Calculated properties

r2SCAN run on RhCo₂Zr₅ (I4/mcm) finished: electric field gradient (EFG) Vzz at cobalt nuclei = 4.90 ×10²¹ V/m², Co quadrupolar asymmetry parameter ηQ = 0.03, absolute value of the nuclear quadrupole coupling constant of cobalt = 49.8 MHz, highest Co NQR frequency = 10.7 MHz, electric field gradient (EFG) Vzz at rhodium nuclei = -2.92 ×10²¹ V/m², Rh quadrupolar asymmetry parameter ηQ = 0.00
r2SCAN+U run on CaCu3MnRu3O12 (R-3) finished: electric field gradient (EFG) Vzz at calcium nuclei = 0.02 ×10²¹ V/m², electric field gradient (EFG) Vzz at copper nuclei = -8.34 ×10²¹ V/m², Cu quadrupolar asymmetry parameter ηQ = 0.28, absolute value of the nuclear quadrupole coupling constant of copper = 44.4 MHz, highest Cu NQR frequency = 22.5 MHz, electric field gradient (EFG) Vzz at manganese nuclei = -0.54 ×10²¹ V/m²